Calculated properties

Q: What does HSE06 give for a threefold-coordinated Si defect (bonded to three Si) to which H is added, near the interface of HfSiO4 on (001)-oriented Si (0.6 Å inside the Si from interface 2, where its bottom (001) surface meets HfSiO4) (remark: one site in one model; shallow levels aren't counted; a lower structure may be missing)?
A: The stable defect charge state q from VBM to CBM of Si is 0.00 e.

Q: What does DD-r²SCAN give for a substitutional nitrogen impurity at the oxygen site in anatase titanium(IV) oxide in #141 (μ_tot(q = +2) = 1 μB, μ_tot(q = +1) = 0 μB, q = +1 in a metastable atomic configuration) (remark: one charge is never the lowest (negative U); it has rearranged away from the named sites; a lower electronic state was found; one vibration describes it poorly; the host also self-traps holes; such values missed their lab check)?
A: The 0 K emission peak width (FWHM) for capture of a VBM hole by the +1 charge state is 0.53 eV.

Q: What does r²SCAN+rVV10 give for tetragonal (P4mm) PbTiO3(001) sandwiched between RuO2-terminated SrRuO3(001) electrodes under short-circuit conditions (17 cation planes thick, ending in PbO, cubic perovskite SrRuO3 strained to fit the film, abrupt single-domain model, with Ca in place of all the outermost cations at its top interface, polarized toward the top interface, at the interface that the polarization points toward) (remark: not checked against measurements)?
A: The density of atomic contacts across the interface between film-side Ca and electrode-side Ru is 26.6 per nm², the shortest Ca(film)–Ru(electrode) distance is 3.21 Å, the average Ca–Ru contact length (Ca in the film, Ru in the electrode) is 3.21 Å, the density of atomic contacts across the interface between film-side Ca and electrode-side Sr is 6.6 per nm², the shortest Ca(film)–Sr(electrode) distance is 3.76 Å and the average Ca–Sr contact length (Ca in the film, Sr in the electrode) is 3.76 Å.

Q: What does PBEsol give for Al,P:HfO2, orthorhombic Pbcn, 3.12% Al + 3.12% P on cation sites (stress-free, Hf30AlPO64 SQS supercell, one configuration) (remark: not checked against measurements; a more distorted form of the stress-free polar phase is lower)?
A: The E − E_Pca2_1 is 32.5 meV per formula unit.

Q: What does transition-state theory with Eckart tunneling on ωB97M-V//ωB97X-D3(BJ) give for the gas-phase ligand exchange NiCp(NO) + AlH3 → NiH(NO) + AlH2Cp (remark: not checked against measurements; in ωB97M-V at 300 °C it's limited by the products' separation, so only an upper bound; spin-contaminated; overstated, as the saddle lies below the reactants)?
A: The log₁₀ of the second-order rate constant (cm³ molecule⁻¹ s⁻¹) in the infinite-pressure limit at 100 °C is -23.2, the log₁₀ of the second-order rate constant (cm³ molecule⁻¹ s⁻¹) in the infinite-pressure limit at 200 °C is -19.6, the log₁₀ of the second-order rate constant (cm³ molecule⁻¹ s⁻¹) in the infinite-pressure limit at 300 °C is -17.3 and the log₁₀ of the second-order rate constant (cm³ molecule⁻¹ s⁻¹) in the infinite-pressure limit at 400 °C is -15.6.

Task: estimate the HSE06 on r²SCAN geometries result for a Zn atom (bonded to 4 O; 2.63 Å from the defect) at interstitial H (charge +1; as a hydroxyl; nearest metals Zn at 2.3 Å, Zn at 2.4 Å, Zn at 2.6 Å, Zn at 2.6 Å and Zn at 2.6 Å) in amorphous indium-zinc oxide (1:2 In:Zn) (remark: such values missed their lab check; a learned potential made the glass).
Answer: ⁶⁷Zn quadrupolar coupling constant C_Q 21.0 MHz

Task: estimate the rev-vdW-DF2//r²SCAN+rVV10 result for the removal of one surface atom as GeI2(g) on initially unpassivated, dimerized germanium (100) in the buckled p(2×2) structure, after adsorbing 4.7 iodine atoms per nm² (1.28 nm² surface cell) (remark: not checked against measurements; an upper bound).
Answer: removal energy at the easiest site found, with any ligands taken from the surface 2.95 eV

Q: What does rev-vdW-DF2 give for the reaction ZrCp2Cl2* + Al(CH3)2* → ZrCp2Cl* + Al(CH3)2Cl* on Al-terminated D023-ZrAl3(110) (remark: this method puts whole depositions too far uphill)?
A: The reaction energy at infinite separation of the adsorbed species is -0.56 eV.

Q: What does RPBE on r²SCAN geometries give for Mn migration by the vacancy mechanism in TiB2 in P6/mmm (on Ti's site, paired with a vacancy of Ti)?
A: The transition-state manganese magnetic moment is 2.08 μ_B.

Q: What does r²SCAN+rVV10 give for Sr and Ge co-doped wurtzite GaN (4.17% and 4.17% of cation sites, respectively) (stress-free, Ga44Sr2Ge2N48 SQS supercell, one configuration) (remark: not checked against measurements)?
A: The piezoelectrically stiffened longitudinal sound velocity along the c axis is 7.85 km/s.

Task: estimate the PBEsol result for diffusion of the pair of substitutional Mo and a vacancy on Si sites along the (011) twin boundary in MnP-type NiSi (remark: not checked against measurements; a path might leave an antisite behind).
Answer: barrier height for diffusive migration along [100] 1.82 eV, barrier height for diffusive migration along [01-1] 1.71 eV, minimum migration barrier over directions, relative to the bulk value 0.34 eV and migration barrier in the easiest direction minus the bulk's, plus the segregation energy -0.32 eV

Task: estimate the r²SCAN molecular dynamics result for the recoil ejection of MoCl2 from the surface of molybdenum (110) (clean starting surface, added chlorine coverage 4.8 nm⁻²) (MoCl2 with its shared ligands kicked outward normal to the surface, its Mo bonded to 10 surface Mo atoms and its Cl atoms making 4 bonds to surface Mo, Mo 1.82 Å under the uppermost atom, 0.84 nm², 0 K, one run at 9.885 eV recoil).
Answer: ΔPE at 197.96 fs 8.45 eV and ΔPE at 264.94 fs 8.73 eV

Q: What does HSE06 on r²SCAN geometries give for an O atom (bonded to 1 In and 2 Ga; 2.69 Å from the defect) at an O vacancy with one H 2.0 Å away (charge -1; as H on metal; the missing O was bonded to 1 In and 2 Ga; the metals nearest to the vacant site are Ga at 1.5 Å, In at 1.6 Å, Ga at 2.3 Å, Ga at 3.3 Å and Zn at 3.6 Å) in amorphous indium gallium zinc oxide with an atomic ratio of In:Ga:Zn = 1:4:1 (remark: such values missed their lab check; a learned potential made the glass; metals trap two of the electrons, and in HSE06 such forms are almost never as stable as charge +1)?
A: The oxygen-17 quadrupolar coupling C_Q is 4.65 MHz.

Task: estimate the r²SCAN on HSE06 geometries result for a substitutional fluorine impurity at the oxygen site complexed with a substitutional carbon impurity at the oxygen site in hafnium zirconate (HfZrO4) in #7 (polar orthorhombic phase, Hf and Zr in alternate (001) planes, charge 0, spin 1/2, on the O site with 1 Hf and 2 Zr at a mean 2.11 Å and the O site with 2 Hf and 2 Zr at a mean 2.19 Å, about C1 symmetry, nucleus: O with 2 Zr at 2.13 to 2.25 Å and 2 Hf at 2.15 to 2.25 Å, 2.55 Å from the atom with the most spin) (remark: this charge is never the stable one; in a test radical the isotropic part was over 25% off the all-electron value).
Answer: isotropic part of the ¹⁷O hyperfine tensor -32.0 MHz and anisotropic ¹⁷O hyperfine coupling constant b (A∥ = a + 2b) -9.46 MHz

Q: What does B2GP-PLYP-D3(BJ)//ωB97X-D3(BJ) give for the gas-phase dissociation YCp2(SH) → YCp2 + SH (remark: not checked against measurements)?
A: The dissociation energy at 0 K is 4.34 eV.

Task: estimate the HSE06 result for a substitutional lanthanum impurity at the zirconium site complexed with a substitutional gallium impurity at the zirconium site in monoclinic zirconium(IV) oxide (charge -1, spin 1/2, about C1 symmetry, nucleus: Zr with 7 O at 2.03 to 2.37 Å, 2.14 Å from the atom with the most spin) (remark: this charge is never the stable one).
Answer: quadrupolar coupling constant of ⁹¹Zr -40.3 MHz, η_Q 0.33, net unpaired spin inside the atomic Voronoi polyhedron -0.019 electrons, N_s↑ − N_s↓ in the atom's PAW sphere -0.003 electrons, p-orbital spin population in the atom's PAW sphere -0.001 electrons and atomic d spin population ρ_d (PAW sphere) -0.015 electrons

Q: What does r2SCAN give for an In atom (bonded to 5 O; 3.24 Å from the defect) at interstitial H (charge -1; as H on metal; nearest metals Zn at 1.7 Å, In at 1.8 Å, Zn at 2.8 Å, Ga at 3.1 Å and In at 3.2 Å) in amorphous indium gallium zinc oxide with an atomic ratio of In:Ga:Zn = 3:1:1 (remark: such values missed their lab check, which had only other elements; a learned potential made the glass; usually not the lowest form at this charge)?
A: The ¹¹⁵In nuclear quadrupole coupling constant (C_Q) is -213 MHz and the asymmetry parameter η of the electric field gradient tensor is 0.65.

Q: What does PBEsol on HSE06 geometries give for a substitutional oxygen impurity at the nitrogen site complexed with a substitutional lithium impurity at the gallium site in α-gallium mononitride (charge 0, spin 1/2, about Cs symmetry, nucleus: N with 3 Ga at 1.94 Å, with the most spin)?
A: The a_iso(¹⁴N) is 16.0 MHz, the dipolar hyperfine coupling T of ¹⁴N (A∥ = A_iso + 2T) is 23.6 MHz, the ¹⁴N quadrupole coupling constant e²qQ/h is 1.98 MHz and the net unpaired spin inside the atomic Voronoi polyhedron is 0.514 electrons.

Task: estimate the r²SCAN+rVV10//rev-vdW-DF2 result for CH3CH(CH2)CH3 ligand dissociation on Al/Ru-terminated RuAl(110) (Al(CH3CH(CH2)CH3)F* → AlF* + CH3CH(CH2)CH3*) (remark: the same calculation in rev-vdW-DF2 missed its lab check; the slab's lower magnetic state isn't used).
Answer: forward barrier E_a,fwd, referenced to the adsorbed reactant 0.10 eV

Task: estimate the ωB97M-V/SMD//B3LYP-D4 result for the aqueous cleavage of the Sn-O bond of Sn(CH3)(OH)2-OSn(OH)2CH3 (a cluster model of a tin-oxo resist) by HF2⁻ with NH4⁺ (explicit solvation by 3 extra waters, 1 molar etchant in preassociated form, bond from metal to entering group formed first) (remark: this method missed its lab check; includes the metal's uptake of water; the metal may hold too few waters; forms with a further bridge, which can be much lower, were left out).
Answer: electronic energy of the pre-reaction complex with respect to the separated reactants -111.4 kJ mol⁻¹, TS1 electronic energy relative to the free reactants (Sn-F bond forms) -72.7 kJ mol⁻¹, electronic energy change from the separated reactants to the second transition state, in which a new Sn–F bond is formed -109.8 kJ mol⁻¹, electronic energy of the second intermediate (bond intact, new non-water ligand on the metal) relative to separated reactants -138.2 kJ mol⁻¹ and electronic energy of TS3 (2 H transfers) relative to the separated reactants -93.4 kJ mol⁻¹

Task: estimate the HSE06 on r²SCAN geometries result for a Zn atom (bonded to 4 O; 2.73 Å from the defect) at an O vacancy holding one H (charge -1; as H on metal; the missing O was bonded to 3 In and 1 Zn; nearest metals In at 1.7 Å, Zn at 1.7 Å, In at 2.1 Å, In at 2.5 Å and Ga at 3.6 Å) in amorphous-phase InGaZnO4 (remark: such values missed their lab check; a learned potential made the glass; it may ionize in a larger cell; metals trap two of the electrons, and in HSE06 such forms are almost never as stable as charge +1).
Answer: ⁶⁷Zn quadrupolar coupling constant C_Q 18.7 MHz

Q: What does PBEsol give for the band of the O-H stretch of weakly hydrogen-bonded OH bonded to Al (3 modes per cell) at the reacting site before the step O-H* + Hf(NMe2)4 → O-Hf(NMe2)3* + HNMe2 on AlN(10-10) with all Al on-top sites singly occupied by OH and all N on-top sites by H (cell area 0.9 nm²) (remark: not checked against measurements; rough, from few k-points)?
A: The absolute IR intensity A per cell (E ∥ surface, both directions summed) is 520 km/mol.

Task: estimate the HSE06 result for a substitutional hafnium impurity at the lead site in lead(II) zirconate (PbZrO3) in #55 (Wyckoff site 4g, coordinated by 4 O atoms, average bond length 2.50 Å, chemical potentials set to those of the pure elements) (remark: not converged with the cell's size; a hybrid suits this metal reservoir poorly; not checked against measurements).
Answer: defect formation energy at the valence band maximum (q = -1) 0.95 eV

Task: estimate the HSE06 on r²SCAN geometries result for an In atom (neighbours O at 2.05, 2.11, 2.11, 2.12 and 2.13 Å; nearest metal Zn at 2.94 Å; 5.02 Å from the defect) at an O vacancy with one H 3.4 Å away (charge 0; as H on metal; the missing O was bonded to 2 Ga and 1 Zn; the metals nearest to the vacant site are Ga at 1.3 Å, Ga at 2.0 Å, Zn at 2.6 Å, Zn at 3.1 Å and Zn at 3.4 Å) in amorphous indium gallium zinc oxide with an atomic ratio of In:Ga:Zn = 1:1:2 (remark: a learned potential made the glass; this form is never the stable one in HSE06).
Answer: N_s↑ − N_s↓ in the atom's PAW sphere 0.003 electrons, p-orbital spin population in the atom's PAW sphere 0.003 electrons and n_d↑ − n_d↓ in the atom's PAW sphere 0.001 electrons

Q: What does RPBE on rescaled r²SCAN geometries give for nitrogen trapped by the silicon vacancy in trimolybdenum silicide (Mo3Si) in #223 (N coordinated to 4 Mo, one Mo atom shifted from its own site onto the Si sublattice) (remark: not checked against measurements)?
A: The ZPE-uncorrected E_bind(N_i–vacancy) with attraction taken as positive is 2.14 eV and the N–vacancy binding energy (relative to interstitial N, positive for attraction, with r2SCAN ZPE correction) is 2.15 eV.

Task: estimate the r²SCAN+rVV10 result for wurtzite ZnS containing 8.33 at.% cadmium relative to total cations (stress-free, Zn44Cd4S48 SQS supercell, one configuration).
Answer: Bader charge of Zn (average) 0.97 e, Bader charge of Cd (average) 0.93 e and Bader charge of S (average) -0.97 e

Q: What does r2SCAN give for a Ga atom (bonded to 4 O; 3.40 Å from the defect) at an O vacancy holding one H (charge -1; as H on metal; the missing O was bonded to 1 In and 2 Ga; nearest metals Ga at 1.4 Å, Ga at 1.6 Å, In at 2.4 Å, Ga at 2.8 Å and Ga at 3.4 Å) in amorphous indium-gallium oxide (1:5 In:Ga) (remark: not checked against measurements; a learned potential made the glass; metals trap two of the electrons, and in HSE06 such forms are almost never as stable as charge +1; without the cell's charged background, about 0.2 eV higher per unit of positive charge; with the core hole its sign may differ)?
A: The Ga 1s binding energy shift without final-state effects, relative to the Ga average in the defect-free film is 0.22 eV and the initial-state Ga 1s core-level binding energy shift relative to the same atom in the defect-free structure is 0.07 eV.

Task: estimate the rev-vdW-DF2 result for a single H adatom on bare InAs(110) (remark: not checked against measurements).
Answer: ΔE_ads from the free atom (negative = exothermic) -1.908 eV

Q: What does r²SCAN with HSE06 band edges give for Sb on Ba's site in rhombohedral BaTiO3 in R3m (remark: such peaks were too low in GaN)?
A: The photoluminescence peak energy for radiative recombination of a conduction-band electron with the defect in charge state +3 is 1.90 eV.

Task: estimate the DD-r²SCAN result for a substitutional hafnium impurity at the gallium site complexed with a substitutional beryllium impurity at the gallium site in monoclinic gallium sesquioxide (most stable geometry for each charge state) (remark: not checked against measurements).
Answer: relaxation volume in charge state 0 -0.6 Å^3, dE_f/dε for biaxial strain in the (001) plane, tension positive, q = 0 -4 meV/% and dE_f/dε (uniaxial stress ∥ [100], tensile ε > 0, q = 0) -7 meV/%

Task: estimate the G0W0@ωB97X-D3(BJ)//ωB97X-D3(BJ) result for gaseous HfMeCl3 (name: trichloro(methyl)hafnium) (remark: not checked against measurements).
Answer: BE of occupied level 1 (levels counted from the highest, degeneracies grouped) 10.9 eV, BE of occupied level 2 (levels counted from the highest, degeneracies grouped) 12.0 eV, BE of occupied level 3 (levels counted from the highest, degeneracies grouped) 12.3 eV, BE of occupied level 4 (levels counted from the highest, degeneracies grouped) 12.7 eV, BE of occupied level 5 (levels counted from the highest, degeneracies grouped) 13.3 eV and BE of occupied level 6 (levels counted from the highest, degeneracies grouped) 14.0 eV

Task: estimate the rev-vdW-DF2//r²SCAN+rVV10 result for the etch reaction ZnCl2(s) + H2O(g) → ZnCl(OH)(g) + HCl(g) of ZnCl2 in its bulk form in Pna21 (remark: only r2SCAN+rVV10 has a lab check's verdict).
Answer: total reaction energy per atom removed 2.19 eV